DFT results

| Compound | Space group | Case | Functional | Remark | Result |
|---|---|---|---|---|---|
| bixbyite indium(III) oxide | #206 | Li at the In position (LiIn), charge 0, C2 symmetry, local vibrational mode: the highest of 3, mainly a stretch of O-O | r²SCAN | its lab check passed, but had no case like this | mode frequency (harmonic) 809 cm⁻¹; harmonic wavenumber for a supercell of 80 lattice sites with single-k-point sampling 807 cm⁻¹; harmonic wavenumber after ¹⁶O → ¹⁸O isotopic substitution of the defect's oxygen 786 cm⁻¹; harmonic vibrational frequency with one ¹⁶O atom 1.51 Å from the defect's O replaced by ¹⁸O 786 cm⁻¹ |
| α-quartz silicon dioxide | #154 | defect pair of Zr at the Si position and interstitial O (Zr<sub>Si</sub>–O<sub>i</sub>), net magnetization 1 μB (q = -1), 0 μB (q = -2), metastable geometry for q = -1 | HSE | such values missed their lab check | PL band width W(0 K) for electron capture by the -1 state 0.72 eV; FWHM at 0 K of the luminescence from hole capture by a centre of charge -2 0.62 eV |
| amorphous ternary oxide containing indium and gallium in a mole ratio of 3 to 1 | - | O atom (neighbours Ga at 1.97 Å (which has 5 O), In at 2.24 Å (4 O), In at 2.24 Å (6 O), In at 2.28 Å (5 O); 2.61 Å from the defect) at an O vacancy (charge 0; the missing O was bonded to 3 In and 1 Ga; nearest metals In at 1.7 Å, In at 2.0 Å, Ga at 2.4 Å, In at 2.7 Å and In at 3.6 Å) | LAK ΔSCF on r²SCAN geometries | not checked against measurements; a learned potential made the glass | O 1s core-level binding energy shift relative to the O average in the defect-free film 0.24 eV |
| GaAs (gallium(III) arsenide) | - | Sb at the Ga position (SbGa), lowest-energy configuration for each charge state | HSE | - | relaxation volume ΔV<sub>rel</sub> of the +1 charge state, Fermi energy at the valence band edge 18.0 Å^3; trace of the relaxation volume tensor for q = +1, E<sub>F</sub> at the CBM 36.8 Å^3; strain derivative of the defect formation energy, dE_f/dε, for biaxial tension in the (001) plane, q = +1, E<sub>F</sub> at the VBM -93 meV/%; rate of change of formation energy with axial tensile strain, stress applied along [110] only, charge +1, electron chemical potential at the valence band maximum -46 meV/% |
| conversion of surface-bound cyclo[C(O)CCH<sub>2</sub>CHCCCH<sub>2</sub>CH<sub>2</sub>] to cyclo[C(O)CCHCHCCCH<sub>2</sub>CH<sub>2</sub>] by O adatoms, with OH* as co-product, on Ir(100) | - | - | harmonic transition-state theory on rev-vdW-DF2 | this method missed its lab check on barriers | log10 of the forward rate constant in s⁻¹ at 200 °C, per site at unit coverages 0.4; log10 of the forward rate constant in s⁻¹ at 300 °C, per site at unit coverages 2.6; log10 of the forward rate constant in s⁻¹ at 400 °C, per site at unit coverages 4.2; log10 of the site-normalized backward rate constant in s⁻¹ at unit coverages, 300 °C 1.2 |
| AlH3(N(CH3)3) adsorbed on Al-terminated θ-CuAl2(001) precovered with 1.1 iPr-amd per nm² | - | 1.83 nm² cell, iPr-amd: N,N'-diisopropylacetamidinate | rev-vdW-DF2 | this method missed its lab check on clean surfaces; the clean surface's cell may differ in width | ΔΔE_ads vs. clean surface (positive = weaker binding) 0.31 eV |
| hydroxyl-covered β-Ga<sub>2</sub>O<sub>3</sub>(010) slab with 5.8 terminal and 5.8 bridging OH per nm² of surface | - | N atom (in C6H18N3Zr; bonded to 2 C and Zr; one of 2 alike) of the adsorbed product of the step O-H* + Zr(NMe2)4 → O-Zr(NMe2)3* + HNMe2, adsorption density 0.73 nm⁻² | HSE06 ΔSCF on r²SCAN+rVV10 geometries | its lab check passed, but had no case like this; the product may have lower forms | N 1s BE (vs. E<sub>vac</sub> of the adsorbate-free surface, one-point calibration to experiment) 402.14 eV |
| sodium and aluminum co-doped zinc blende ZnO, 8.33 at.% Na and 8.33 at.% Al on the cation sublattice | - | unstressed, disorder represented by a single Zn<sub>40</sub>Na<sub>4</sub>Al<sub>4</sub>O<sub>48</sub> quasirandom cell | GGA-PBEsol | not checked against measurements | E − E<sub>wz</sub> -1.6 meV per formula unit |
| diamond(111), with one H on each top C atom | - | etch step (*C)3CH + CH3(g) → (*C)3C• + CH4(g) (CH3• taking H), 0.88 nm² cell | r²SCAN+rVV10 | its k-points omit Γ, so the gap may be too wide | computed thin-slab bandgap (before the etch step, surface states included) 3.38 eV; computed gap between the highest occupied and lowest unoccupied levels of the thin slab at the TS, including surface states 1.81 eV; computed electronic band gap of the thin slab model at the end of the step, including surface states, with any evolved gas removed 2.28 eV |
| fluorinated (110)-oriented rutile SnO<sub>2</sub> with a surface fluorine concentration of 9.3 atoms nm⁻² | - | reaction Sn(NH2)* + 3 F* → Sn vacancy + SnF3(NH2)(g) at a top Sn atom (originally bonded to 5 O and 1 F), 1.29 nm² surface cell | rev-vdW-DF2//r²SCAN+rVV10 | not checked against measurements; a state may be metastable; sensitive to the slab's thickness | energy to desorb the etch product 4.73 eV |
| aqueous oxidation of the Si-Si bond of SiH2(NH2)-SiH3 (a cluster model of silicon-rich nitride) by peracetic acid | - | 3 additional explicit water molecules, 1 M etchant, stepwise oxidation | ωB97M-V/SMD//B3LYP-D4 | this method missed its lab check; no saddle was found, so a constrained structure stands in for it | activation free energy from the separated reactants to the first transition state (Si–O bond formation) at 25 °C 21.0 kJ/mol |
| theta-aluminum oxide | - | defect pair of Hf at the Al position and an Al vacancy (HfAl–VAl), charge 0, spin 1, on the Al site with 4 O at a mean 1.77 Å and the Al site with 4 O at a mean 1.77 Å, about Cs symmetry, nucleus: O with 2 Al at 1.79 to 1.89 Å, with the most spin, mean of 2 alike | HSE | the ground state is unsure | isotropic ¹⁷O HFCC -26.3 MHz; ¹⁷O anisotropic HFCC A<sub>aniso</sub> (A∥ = A<sub>iso</sub> + 2A_aniso) -63.8 MHz; electric quadrupole interaction constant eQV_zz/h of O-17 -14.3 MHz; EFG asymmetry parameter η 0.40; Voronoi atomic spin population ρ 0.840 electrons; s contribution to the site's PAW-sphere spin magnetisation 0.013 electrons |